Simulation summary

Task: estimate the r²SCAN+rVV10 result for C18H12O14Yb2 (space group P-1).
Answer: stiffness matrix element C11 54.6 GPa, stiffness matrix element C12 29.2 GPa, stiffness matrix element C13 29.9 GPa, stiffness matrix element C22 57.7 GPa, stiffness matrix element C23 25.8 GPa and stiffness matrix element C33 99.3 GPa

Q: What does r²SCAN give for monoclinic Cu2HfSe2S (space group C2/m)?
A: The stiffness matrix element C46 is 1.7 GPa.

Task: estimate the r²SCAN result for monoclinic YZn11Al intermetallic (space group C2/m).
Answer: stiffness matrix element C11 144 GPa, stiffness matrix element C12 54.8 GPa, stiffness matrix element C13 60.1 GPa, stiffness matrix element C22 171 GPa, stiffness matrix element C23 65.8 GPa and stiffness matrix element C33 170 GPa

Task: estimate the r²SCAN result for CrB-type PrGa.
Answer: stiffness matrix element C44 16.8 GPa, stiffness matrix element C55 48.8 GPa and stiffness matrix element C66 24.7 GPa

Q: What does r²SCAN give for monoclinic potassium zirconium fluoride KZr2F8 (space group C2/m)?
A: The stiffness matrix element C11 is 218 GPa, the stiffness matrix element C12 is 48.2 GPa, the stiffness matrix element C13 is 38.5 GPa, the stiffness matrix element C22 is 170 GPa, the stiffness matrix element C23 is 42.4 GPa and the stiffness matrix element C33 is 184 GPa.

Q: What does r²SCAN give for monoclinic Y2Co2Ga intermetallic (space group C2/c)?
A: The stiffness matrix element C11 is 136 GPa, the stiffness matrix element C12 is 66.2 GPa, the stiffness matrix element C13 is 66.5 GPa, the stiffness matrix element C22 is 105 GPa, the stiffness matrix element C23 is 61.0 GPa and the stiffness matrix element C33 is 140 GPa.

Q: What does r²SCAN give for rhombohedral Y4MgZn2Ga intermetallic (space group R-3m)?
A: The stiffness matrix element C11 is 115 GPa, the stiffness matrix element C12 is 40.9 GPa, the stiffness matrix element C13 is 27.1 GPa, the stiffness matrix element C33 is 123 GPa, the stiffness matrix element C44 is 30.7 GPa and the stiffness matrix element C14 is -9.7 GPa.

Task: estimate the r²SCAN+rVV10 result for monoclinic tantalum platinum telluride Ta2PtTe6 (space group C2/m).
Answer: stiffness matrix element C44 28.1 GPa, stiffness matrix element C55 27.6 GPa, stiffness matrix element C66 18.4 GPa, stiffness matrix element C15 8.4 GPa, stiffness matrix element C25 11.4 GPa and stiffness matrix element C35 17.7 GPa

Task: estimate the r²SCAN result for ZnMoO4 (space group P-1).
Answer: stiffness matrix element C45 0.8 GPa, stiffness matrix element C46 -1.9 GPa and stiffness matrix element C56 -3.3 GPa

Q: What does r²SCAN+U give for monoclinic zinc nickel aluminum oxide ZnNiAlO4 (space group C2/c)?
A: The stiffness matrix element C44 is 115 GPa, the stiffness matrix element C55 is 115 GPa, the stiffness matrix element C66 is 126 GPa, the stiffness matrix element C15 is -1.8 GPa, the stiffness matrix element C25 is 14.7 GPa and the stiffness matrix element C35 is -2.0 GPa.

Task: estimate the r²SCAN result for MgIn5 (space group Cmmm) (remark: elastically unstable).
Answer: stiffness matrix element C11 55.7 GPa, stiffness matrix element C12 39.6 GPa, stiffness matrix element C13 38.8 GPa, stiffness matrix element C22 49.3 GPa, stiffness matrix element C23 43.1 GPa and stiffness matrix element C33 50.6 GPa

Q: What does r²SCAN give for orthorhombic vanadium tungsten boride VWB2 (space group Amm2)?
A: The stiffness matrix element C44 is 245 GPa, the stiffness matrix element C55 is 225 GPa and the stiffness matrix element C66 is 284 GPa.